Computed values

| Formula | Symmetry | Case | Theory | Computed smallest direct gap [eV] |
|---|---|---|---|---|
| HfCs<sub>2</sub>F<sub>4</sub>Br<sub>2</sub> | C2/m | biaxially strained by +2% in the (001) plane | HSE06 | 6.292 |